First-principles data

Compound & Space group & Functional & Calculated band gap [eV] \\
\hline
Cd$_2$SSe & P3m1, no. 156 & revTPSS & 0.9 \\